DFT results

OH-terminated α-cristobalite SiO2(101) with 4.9 single Si-OH groups per nm², band of the O-H stretch of OH bonded to Hf and Si (one mode per cell) at the reacting site after the step Hf-O-H* + SiMe3(NMe2) → Hf-O-SiMe3* + HNMe2 (earlier: HfCl4 binds at O-H and loses Cl as HCl, then H2O replaces the grafted group's Cl with OH, releasing HCl (three times)), 1.6 nm² cell; DFT (PBEsol) (remark: another conformer than in r2SCAN+rVV10; the product may have lower forms); mean bond distance of the stretching bonds: 0.982 angstrom
InGaZnO4 (amorphous, surface OH: 6.9 nm⁻²), band of the Ga-O stretch of OH bonded to Ga (the lower in wavenumber of 2 such; one mode per cell) at the reacting site after the step O-H* + AlMe3 → O-AlMe2* + CH4, 1.2 nm² cell; r²SCAN+rVV10 (remark: one small patch, and a learned potential made the glass; the product may have lower forms); mean bond distance of the stretching bonds: 1.825 angstrom; Cartesian IFC between the bonded atoms in the bond direction: 16.1 eV/Å²
uncovered AlN(10-10), band of the C-H stretch of CH3 bonded to N (the 2nd highest in wavenumber of 6 such; 2 modes per cell) at the reacting site after the step Hf(NMe2)4 → Hf(NMe2)3* + NMe2*, 0.9 nm² cell; r²SCAN+rVV10 (remark: the product may have lower forms); mean bond distance of the stretching bonds: 1.087 angstrom; Cartesian IFC between the bonded atoms in the bond direction: 30.9 eV/Å²
(0001)-oriented α-Al2O3 with a hydroxylated surface (15.3 bridging OH sites/nm²), band of the symmetric C-H stretch of CH2 bonded to two C (one mode per cell) at the reacting site after the step O-H* + Si(nPr)Cl3 → O-Si(nPr)Cl2* + HCl, 1.4 nm² cell; r²SCAN+rVV10 (remark: the product may have lower forms); mean bond distance of the stretching bonds: 1.095 angstrom; Cartesian IFC between the bonded atoms in the bond direction: 29.2 eV/Å²
β-Si3N4(0001) with NH2 and NH coverages of 6.0 and 6.0 nm⁻², band of the Si-N stretch of NH2 bonded to Si (mixed with the motion of the slab's own bonds; the higher in wavenumber of 2 such; 3 modes per cell) at the reacting site after the step Ru(dmbd)(CO)3 → Ru(dmbd)(CO)2* + CO (dmbd = 2,3-dimethylbutadiene), 1.5 nm² cell; r²SCAN+rVV10 (remark: the product may have lower forms); mean bond distance of the stretching bonds: 1.711 angstrom; Cartesian IFC between the bonded atoms in the bond direction: 22.2 eV/Å²; assigned motion's contribution to the vibrational band: 66 %
hydroxyl-covered monoclinic HfO2(001) with 7.6 bridged OH groups per nm², band of the O-H stretch of OH bonded to two Hf (one mode per cell) at the reacting site after the step O-H* + MoO2Cl2 → O-MoO2Cl* + HCl, 1.1 nm² cell; r²SCAN+rVV10 (remark: the product may have lower forms); mean bond distance of the stretching bonds: 0.960 angstrom; Cartesian IFC between the bonded atoms in the bond direction: 50.6 eV/Å²
Si(100)-p(2×2) (clean, buckled dimers), band of the Mo-O stretch of O bonded to Mo and Si (one mode per cell) at the reacting site after the step MoO2Cl2 → MoO2Cl* + Cl*, 1.2 nm² cell; rev-vdW-DF2 (remark: the product may have lower forms); mean bond distance of the stretching bonds: 1.914 angstrom
clean (0001) surface of ruthenium, band of the Ru-O stretch of O bonded to Mo and Ru (mixed with the Mo-Cl stretch of Cl bonded to Mo; the higher in wavenumber of 2 such; one mode per cell) at the reacting site after the step MoO2Cl2 → MoO2Cl* + Cl*, 1.0 nm² cell; DFT (PBEsol) (remark: the product may have lower forms); mean bond distance of the stretching bonds: 2.046 angstrom
Si0.5Ge0.5(100) with each dimer bearing OH at its Si end and H at its Ge end, on alternating sides from dimer to dimer along the row, band of the symmetric N-C stretch of CH3 bonded to N (3 modes per cell) at the reacting site after the step O-H* + Hf(NMe2)4 → O-Hf(NMe2)3* + HNMe2, 1.2 nm² cell; DFT (PBEsol) (remark: one random arrangement of the alloy; the product may have lower forms); mean bond distance of the stretching bonds: 1.445 angstrom
bare hexagonal La2O3(0001), band of the antisymmetric C-H stretch of CH3 bonded to N (the lower in wavenumber of 2 such; one mode per cell) at the reacting site after the step SiMe3(NMe2) → SiMe3* + NMe2*, 1.2 nm² cell; DFT (PBEsol) (remark: the product may have lower forms); mean bond distance of the stretching bonds: 1.114 angstrom
clean (110) surface of molybdenum, band of the C-H stretch of CH3 bonded to C (the lower in wavenumber of 2 such; 2 modes per cell) at the reacting site after the step SiH3(NiPr2) → SiH3* + NiPr2*, 1.1 nm² cell; r²SCAN+rVV10 (remark: the product may have lower forms); mean bond distance of the stretching bonds: 1.101 angstrom; Cartesian IFC between the bonded atoms in the bond direction: 27.4 eV/Å²